Simulation summary

Task: estimate the DFT (PBE) result for tetragonal Ba1 N2 Ta1 (space group P4/nmm).
Answer: ΔE$_{f}$ -0.97 eV atom⁻¹

Task: estimate the DFT (r2SCAN) result for trigonal F2 S1 Sr2 (space group P-3m1).
Answer: ΔE$_{f}$ -3.50 eV atom⁻¹

Q: What does r2SCAN+rVV10 give for orthorhombic Cl3 K1 (space group Pbca)?
A: The ΔE$_{f}$ is -1.27 eV atom⁻¹.

Task: estimate the DFT (r2SCAN) result for hexagonal P1 Rh1 Th1 (space group P-6m2).
Answer: ΔE$_{f}$ -1.44 eV atom⁻¹